DFT results

Q: What does HSE06 give for triclinic Al<sub>2</sub>Br<sub>4</sub>Cl<sub>2</sub>F<sub>4</sub>H<sub>14</sub>Mg<sub>2</sub>O<sub>14</sub>Zn<sub>5</sub> (P-1)?
A: The calculated band gap is 2.99 eV.

Task: estimate the rev-vdW-DF2 result for PS2 (P-3m1).
Answer: volume 18.1 Å³/atom

Q: What does r2SCAN give for orthorhombic As<sub>2</sub>Se<sub>4</sub>Si (Pccm)?
A: The least plasma energy over polarisations is 0.42 eV, the ratio of the second-greatest to the greatest of the three principal plasma energies is 0.85, the share of sunlight that a flat surface absorbs is 39 %, the transmittance of daylight through a film 10 nm thick is 57 %, the plasmonic quality −ε1/ε2 at 633 nm is 0.51 and the reflectance at 633 nm is 62 %.

Task: estimate the Boltzmann equation in PET-OMat, on a structure that the potential relaxed and DFT didn't result for rhombohedral Ba<sub>3</sub>Ni<sub>2</sub>O<sub>6</sub> (R-3c) (temperature: 300) (remark: without scattering by spins).
Answer: lattice thermal conductivity along b at 300 K by the Boltzmann equation in a learned potential 2.26 W/(m K) and lattice thermal conductivity along c at 300 K by the Boltzmann equation in a learned potential 2.22 W/(m K)

Q: What does r2SCAN give for Ni2PtSn4 (R-3m)?
A: The density is 9.77 g/cm³, the energy above competing phases is 2 meV/atom, the cohesive energy is 4.31 eV/atom and the states at Fermi level is 0.31 per eV per atom.

Task: estimate the r2SCAN+rVV10 result for trigonal Hg<sub>2</sub>KMo<sub>2</sub>NbSe<sub>3</sub>Te<sub>3</sub> (P31m) (remark: with spin-orbit coupling).
Answer: energy above competing phases 63 meV/atom

Task: estimate the AMSET without the carriers' screening of phonons (r2SCAN's bands fitted to HSE06's, with spin-orbit coupling) result for cubic AcP (Fm-3m) (temperature: 600, bands: hse06, carriers: electrons, doping: 19).
Answer: mobility of electrons at 600 K by AMSET 75 cm²/(V s), mobility of electrons at 600 K by AMSET along the second-best axis 75 cm²/(V s), share of polar phonons in the pure crystal's scattering of electrons at 600 K 97 %, rate at which polar phonons scatter electrons in the pure crystal at 600 K 105.1 per ps, mobility with 10¹⁹ electrons per cm³ at 600 K by AMSET 70 cm²/(V s) and conductivity with 10¹⁹ electrons per cm³ at 600 K by AMSET 113 S/cm

Task: estimate the derived from AMSET without the carriers' screening of phonons (r2SCAN's bands fitted to HSE06's, with spin-orbit coupling), and from the phonons' Boltzmann equation (r2SCAN+rVV10) result for triclinic Mo<sub>2</sub>OsTe<sub>4</sub> (P-1) (temperature: 300).
Answer: peak figure of merit with electrons at 600 K for the lattice scaled from 300 K 0.46